r²SCAN run on Pt4MoTi5 [P4/mmm] finished: ρλ product along the least favorable axis = 20.1 ×10⁻¹⁶ Ω m²